formula, case, method, remark, result
Rh_6 cluster on the clean m-HfO2(-111) surface, "minimum-energy configuration found, non-reacted with the surface", PBEsol, the same calculation in r2SCAN+rVV10 missed its lab check; rests on an intact structure that is metastable against reacting with the surface, "−E_form per atom of the adsorbed cluster, relative to isolated adatoms (positive = stable) 1.45 eV; reaction energy for cluster(N) → cluster(N−1) + isolated adatom, all adsorbed 1.70 eV"
CH2CHCHCH2* → CH2CHCHCH* + H* on Mo(110), -, harmonic transition-state theory on rev-vdW-DF2, this method missed its lab check on barriers, "lg(k_fwd/s⁻¹) at 200 °C 7.6; lg(k_fwd/s⁻¹) at 300 °C 8.6; lg(k_fwd/s⁻¹) at 400 °C 9.3; lg(k_rev/s⁻¹) at 300 °C, site-normalised, unit coverages 4.0; log10 of the reactive sticking probability at 300 °C 0.0"
InGaZnO4 in the amorphous phase, "O atom (bonded to 3 In and 1 Ga; 2.80 Å from the defect) at interstitial H (charge -1; as H on metal; nearest metals In at 1.7 Å, Ga at 1.9 Å, Ga at 2.9 Å, In at 3.4 Å and In at 3.5 Å)", LAK on r2SCAN geometries, such values missed their lab check; a learned potential made the glass; usually not the lowest form at this charge, ¹⁷O quadrupolar coupling constant C_Q -2.62 MHz
the reaction SiBrI* → SiI* + Br* on Si/Ti-terminated C54-TiSi2(131) (axes a < b < c), -, harmonic transition-state theory on RPBE//rev-vdW-DF2, "a bond is so stretched that an adsorbate may be little more than its pieces; the barrier may be far too high, as the path may not begin at the reactant's lowest pose; the saddle is mainly another motion than the bond's breaking", lg(k_fwd/s⁻¹) at 200 °C 4.8; lg(k_fwd/s⁻¹) at 300 °C 6.2; lg(k_fwd/s⁻¹) at 400 °C 7.1